Computed values

LaYZnAl [No. 216], Hf on the La site (Hf_La), site fraction 1/8 by DFT-PBEsol -> density of states within about 0.4 eV of the Fermi energy 0.750 states/eV per atom
AgCu19 [P-1] by SOGGA11 -> density of states within about 0.4 eV of the Fermi energy 0.301 states/eV per atom
pentatungsten trisilicide [No. 15] by WC -> density of states within about 0.4 eV of the Fermi energy 0.590 states/eV per atom
BaPt4Ge12 [Im-3], Pd substituting for Pt, 1 in 8 by HISS -> density of states within about 0.4 eV of the Fermi energy 0.394 states/eV per atom
Ti8MnFe5Pd2 [No. 139] by DFT-r2SCAN (remark: doubtful) -> density of states within about 0.4 eV of the Fermi energy 0.646 states/eV per atom, spin polarisation in the vicinity of the Fermi level 11.88 %, maximum spin magnetic moment on a single atom 1.466 μB
La8Ga2Si [No. 2], neutral Ga self-interstitial (Ga_i), 33 atoms per supercell by DFT-PBEsol -> density of states within about 0.4 eV of the Fermi energy 1.052 states/eV per atom
In4N2AsSb [No. 25] by DFT-HSE06 -> density of states within about 0.4 eV of the Fermi energy 0.142 states/eV per atom
Ca4Zn3In [No. 139], neutral Ca vacancy (V_Ca), 32 atoms per supercell by HISS (remark: doubtful) -> density of states within about 0.4 eV of the Fermi energy 0.492 states/eV per atom